Computed values

## Nb2MoIr (Fm-3m)
AM05 results
E_f: -0.27 eV atom⁻¹

## K2HSeI (P21/m)
TM results
E_f: -1.12 eV atom⁻¹

## Ag3VSSe3 (R3m)
DFT-r2SCAN results
E_f: -0.42 eV atom⁻¹

## HfSn2PtS8 (C2/m)
DFT-PBEsol results
E_f: -0.68 eV atom⁻¹

## Cs2Sb2STe3 (P1)
DFT-PBEsol results
E_f: -0.55 eV atom⁻¹

## YMoGa (P4/nmm)
DFT-r2SCAN results
E_f: -0.40 eV atom⁻¹

## Ba6SnGeO2 (Fm-3m)
DFT (LDA) results
E_f: -1.66 eV atom⁻¹

## La2AlTe (P4/mmm)
DFT-PBEsol results
E_f: -0.82 eV atom⁻¹

## SbSCl (P3m1)
HSE06+D3(BJ) results
E_f: -0.54 eV atom⁻¹

## La2Ni8SiGe (Immm)
BEEF-vdW results
E_f: -0.51 eV atom⁻¹

## Cd4Se2STe (Pm)
PET-OMat-S (machine-learned potential) results
E_f: -0.57 eV atom⁻¹

## AgCu6Ge (P-6m2)
MACE-MPA-0 (machine-learned potential) results
E_f: 0.04 eV atom⁻¹

## Ca2Rh3 (Immm)
r2SCAN+rVV10 results
E_f: -0.33 eV atom⁻¹

## ZrCu2Ga (Fm-3m)
SCAN+rVV10 results
E_f: -0.39 eV atom⁻¹

## Ag2Zn4AlSi (P-6m2)
SevenNet-l3i5 (machine-learned potential) results
E_f: 0.16 eV atom⁻¹

## chalcopyrite copper aluminum ditelluride
PET-OMAD-S (machine-learned potential) results
E_f: -0.28 eV atom⁻¹